r2SCAN run on Mn2PtAl (space group Cmcm) finished: ΔEf = -0.63 eV atom⁻¹
r2SCAN run on Ni4SeS3 (space group P-6m2) finished: net magnetization = 0.00 μB/atom
r2SCAN run on ZrTi2C (space group P6_3/mmc) finished: ρ = 5.28 g cm⁻³, energy above the lowest-energy combination of other phases = 31 meV atom⁻¹, crystal binding energy relative to isolated atoms = 6.20 eV atom⁻¹, Fermi-level density of states = 0.62 per eV per atom
HSE06 run on SrNd2Cu2O6 (space group I4/mmm) (remark: 4f levels left out) finished: theoretical band gap Eg = 2.93 eV